GGA-PBEsol run on hexagonal TaTiSi₂ [P6̄m2, no. 187], aluminum atom occupying a silicon lattice site, 1/18 substitution finished: substitution energy = 0.42 eV
r2SCAN+rVV10 run on monoclinic ordered Sn₀.₁₂₅Ge₀.₈₇₅Se [Cm, no. 8], bismuth atom occupying a selenium lattice site (site 6 of 6), 1/16 substitution finished: substitution energy = 1.90 eV
SevenNet-l3i5 (machine-learned potential) run on K2TaBiO6 [Fm-3m], H substituting for O, 1 in 18 finished: substitution energy = 1.96 eV
GGA-PBE run on Mo3CP2 [R32], S substituting for C, 1 in 4 (remark: doubtful: it includes the strain energy of another functional's geometry) finished: substitution energy = -1.47 eV
optB86b-vdW run on orthorhombic ordered Si₀.₁₂₅Ge₀.₈₇₅ [Amm2, no. 38], carbon atom occupying a germanium lattice site (site 4 of 5), 1/28 substitution (remark: doubtful: it includes the strain energy of another functional's geometry) finished: substitution energy = 2.13 eV
vdW-DF2 run on orthorhombic ordered AlP₀.₂₅As₀.₇₅ [Amm2, no. 38], antimony atom occupying an arsenic lattice site (site 2 of 2), 1/12 substitution (remark: doubtful: it includes the strain energy of another functional's geometry) finished: substitution energy = 1.11 eV
BLYP+D3(BJ) run on tetragonal K₂Se [I4/mmm, no. 139], chlorine atom occupying a selenium lattice site, doped at 1 in 8, biaxially strained by +1.5% in the (001) plane (remark: doubtful: it includes the strain energy of another functional's geometry) finished: substitution energy = -0.10 eV
GGA-PBE run on Heusler VMn2Al [Fm-3m], In substituting for Al, 1 in 8 (remark: doubtful) finished: substitution energy = 1.93 eV